First-principles data

With GGA-PBEsol, we obtain for triclinic Pd<sub>2</sub>Au<sub>5</sub>AgHg [P-1] (P-1 ordering, 100% unlike pairs) a density of states within about 0.4 eV of the Fermi level of 0.341 states/eV per atom and an energy relative to the Cm order of 0.134 meV/atom. Calculations on monoclinic Y<sub>2</sub>Mn<sub>2</sub>Ga<sub>2</sub>B [C2/m] with SOGGA yield a calculated band gap of 0.00 eV. Calculations on rhombohedral ZrIrNiSn [R3m] (+1.2% strain applied along the [11-20] axis) with GGA-PBEsol yield a volume of 16.3 Å³ per atom. Calculations on C2H10N2S5 [P21212] with r2SCAN+D3(BJ) yield a formation energy of -0.21 eV per atom. Calculations on triclinic Hf<sub>2</sub>ZrSnS<sub>8</sub> [P1] (under 1 GPa pressure) with r2SCAN+D3(BJ) yield a hole mass (harmonic mean over directions) of 0.693 m_e. Calculations on tetragonal Co<sub>3</sub>Ni<sub>5</sub> [P4/mmm] with PBEsol+SOC yield a magnetic moment of 1.02 μB per atom. With PBEsol+DMFT, we obtain for tetragonal FePdPt<sub>2</sub>Ni<sub>4</sub> [P-4m2] a calculated band gap of 0.00 eV. With optB86b-vdW, we obtain for K2CP2 [C2/m] (remark: doubtful) a hole mass (harmonic mean over directions) of 1.297 m_e. Calculations on Ba2WGaO6 [Fm-3m] with GGA-PBEsol yield a Poisson's ratio (Hill average) of 0.286, a longitudinal speed of sound in a polycrystal of 5.959 km/s, a transverse speed of sound in a polycrystal of 3.262 km/s and an elastic Debye temperature of 463.4 K. Calculations on tetragonal Sr<sub>2</sub>Ir [I4/mcm] with DFT-LDA yield a lowest optical phonon at the zone centre (negative if imaginary) of -54.08 cm⁻¹. Calculations on SnS2 [P-6m2] with r2SCANh yield a calculated band gap of 1.26 eV. Measurements on SnS2 (2H) find a band gap of 2.18 eV. Calculations on triclinic C<sub>5</sub>H<sub>5</sub>BrNO<sub>4</sub>Re [P-1] (under 2 GPa pressure) with CAM-B3LYP yield a calculated band gap of 7.01 eV.